scalar-relativistic Hartree-Fock gives an isolated pair of neutral N and Ga atoms (lowest electronic state found, spin-unrestricted) (remark: unlike r2SCAN's) a net number of unpaired spins at a separation of 1.4 Å of 2. scalar-relativistic r2SCAN gives the isolated neutral Al–Mn diatomic system (unrestricted formalism, lowest electronic state obtained) a net number of unpaired spins at a separation of 0.45 Å of 0.00, a net number of unpaired spins at a separation of 0.5 Å of 0.00, a net number of unpaired spins at a separation of 0.6 Å of 0.00, a net number of unpaired spins at a separation of 0.7 Å of 0.00, a net number of unpaired spins at a separation of 0.9 Å of 2 and a net number of unpaired spins at a separation of 1 Å of 2.